Computed values

Q: What does HSE06 give for a neutral yttrium interstitial in In5CuY in P4/mmm (supercell size: 28 atoms, reference: pure elements) (remark: doubtful: it includes the strain energy of another functional's geometry)?
A: The formation energy is -0.69 eV.

Task: estimate the PET-OMat-S (machine-learned potential) result for a neutral vacant aluminum site (8-fold site) in Al3Cu2Rh in P-3m1 (supercell size: 36 atoms, reference: pure elements).
Answer: formation energy 1.69 eV

Q: What does SCAN+rVV10 give for a neutral oxygen interstitial defect in AsP in P3m1 (36-atom supercell, As-rich conditions) (remark: doubtful: it includes the strain energy of another functional's geometry)?
A: The formation energy is -0.48 eV.

Q: What does r2SCAN give for a neutral vacant bismuth site in Bi2GaZr6 in P-62m (supercell size: 27 atoms, reference: pure elements)?
A: The formation energy is 4.05 eV.

Task: estimate the r2SCAN+rVV10 result for a neutral manganese-on-tellurium antisite in MnTe2 in Cmcm (24-atom supercell, Te-rich conditions).
Answer: formation energy 1.00 eV

Task: estimate the PET-OMAD-S+D3(BJ) (machine-learned potential) result for a neutral vacant sulfur site (next to 2 Cd and 2 Zn) in Zn3CdSTe3 in Pm (supercell size: 32 atoms, reference: pure elements).
Answer: formation energy 3.22 eV

Task: estimate the PBEsol result for a neutral selenium-on-tellurium antisite (site 1 of 3) in Hg6SSe2Te3 in P1 (supercell size: 36 atoms, reference: pure elements).
Answer: formation energy -0.15 eV

Q: What does PBEsol give for a neutral vacant phosphorus site (site 1 of 2) in Ga4NP2As in Pm (supercell size: 32 atoms, reference: pure elements) (remark: doubtful: it includes the strain energy of another functional's geometry)?
A: The formation energy is 2.42 eV.

Q: What does r2SCAN give for a neutral vacant scandium site in AlZrSc2C in P4/mmm (supercell size: 30 atoms, reference: pure elements)?
A: The formation energy is 3.64 eV.

Task: estimate the r2SCAN+SOC result for a neutral antimony-on-gallium antisite in Ga2Ni5Sb in I4/mmm (supercell size: 32 atoms, reference: pure elements) (remark: doubtful: it includes the strain energy of another functional's geometry).
Answer: formation energy 1.81 eV

Task: estimate the r2SCAN result for a neutral vacant beryllium site in ZnBeS2 in I-42d (supercell size: 32 atoms, reference: pure elements).
Answer: formation energy 5.04 eV

Task: estimate the r2SCAN result for a neutral silver-on-yttrium antisite in ZnCuAgY3Mg3 in P-6 (supercell size: 27 atoms, reference: pure elements).
Answer: formation energy 1.39 eV

Task: estimate the rVV10 result for a neutral selenium interstitial in Sn5Se4 in P21/c (36-atom supercell, Sn-rich conditions) (remark: doubtful: it includes the strain energy of another functional's geometry).
Answer: formation energy 1.88 eV

Q: What does mBEEF give for a neutral arsenic-on-aluminum antisite (site 1 of 2) in Al2Ga6P3As5 in Pm (supercell size: 32 atoms, reference: pure elements) (remark: doubtful: it includes the strain energy of another functional's geometry)?
A: The formation energy is 2.96 eV.

Q: What does WC give for a neutral vacant sodium site in a sheet of AlNaP2Se6 (supercell size: 40 atoms, reference: pure elements) (remark: doubtful: it includes the strain energy of another functional's geometry)?
A: The formation energy is 3.30 eV.

Task: estimate the HSE06 result for a neutral vacant silver site in AgMgCsSe2 in C2/m (supercell size: 30 atoms, reference: pure elements) (remark: doubtful: it includes the strain energy of another functional's geometry).
Answer: formation energy 1.57 eV

Task: estimate the rVV10 result for a neutral vacant sulfur site (next to 3 Hf) in SnHfS2Te2 in P3m1 (supercell size: 24 atoms, reference: pure elements).
Answer: formation energy 4.43 eV

Q: What does PBEsol give for a neutral vacant platinum site in Zn2Pd9Pt in P4/mmm (supercell size: 48 atoms, reference: pure elements)?
A: The formation energy is 1.40 eV.

Task: estimate the PET-MAD-S 1.6 (machine-learned potential) result for a neutral tellurium interstitial in Zn5Hg2Te7 in I-4m2 (supercell size: 28 atoms, reference: pure elements).
Answer: formation energy 1.62 eV

Q: What does PBEsol give for a neutral vacant silicon site in Cu3Si in C2/m (32-atom supercell, Cu-rich conditions)?
A: The formation energy is 0.69 eV.

Task: estimate the PBEsol result for a neutral hafnium-on-platinum antisite in PtHfSi2 in Pmn21 (supercell size: 32 atoms, reference: pure elements) (remark: doubtful: a reported test of magnetic order or of stability may not show what is said of it).
Answer: formation energy 1.09 eV

Task: estimate the r2SCAN result for a neutral vacant carbon site (next to 4 Si) in Sn3Si5C2Ge6 in P1 (supercell size: 32 atoms, reference: pure elements) (remark: doubtful).
Answer: formation energy -0.01 eV

Task: estimate the SevenNet-l3i5 (machine-learned potential) result for a neutral In-on-Sn antisite in SrIn2SnO6 in R3 (40-atom cell, from the pure elements).
Answer: formation energy 1.37 eV

Q: What does PBEsol give for a neutral Si-on-Ir antisite (site 1 of 3) in Ca2TaIr4Si3 in P-4m2 (30-atom cell, from the pure elements)?
A: The formation energy is 1.85 eV.

Task: estimate the r2SCAN result for a neutral vacant palladium site in CuNi2PdSc4 in R-3m (supercell size: 32 atoms, reference: pure elements).
Answer: formation energy 2.24 eV

Task: estimate the r2SCAN+rVV10 result for a neutral vacant barium site (site 1 of 2) in BiFe2Ba3O9 in P-3m1 (supercell size: 30 atoms, reference: pure elements) (remark: doubtful: it includes the strain energy of another functional's geometry).
Answer: formation energy 9.80 eV

Q: What does r2SCAN give for a neutral vacant cesium site in BaCs2I4 in C2/m (supercell size: 28 atoms, reference: pure elements)?
A: The formation energy is 4.60 eV.

Task: estimate the HSE06 result for a neutral Au vacancy (10-fold site) in Sr2Au6Ge3 in P31m (33-atom cell, from the pure elements) (remark: doubtful: it includes the strain energy of another functional's geometry).
Answer: formation energy 0.78 eV

Task: estimate the HSE06 result for a neutral copper interstitial defect in KHO in P21/c (supercell size: 24 atoms, reference: pure elements).
Answer: formation energy 3.41 eV

Task: estimate the PBEsol result for a neutral rubidium interstitial in LaRbSiC4N8 in I-4 (supercell size: 30 atoms, reference: pure elements).
Answer: formation energy 0.98 eV

Task: estimate the PET-MAD-S 1.6 (machine-learned potential) result for a neutral copper interstitial in Ga3CuIr4La2 in P-4m2 (supercell size: 30 atoms, reference: pure elements).
Answer: formation energy 1.10 eV

Q: What does mBEEF give for a neutral tin-on-tantalum antisite (site 1 of 2) in SnTa3 in P4/mmm (32-atom supercell, Sn-rich conditions) (remark: doubtful: it includes the strain energy of another functional's geometry)?
A: The formation energy is 0.94 eV.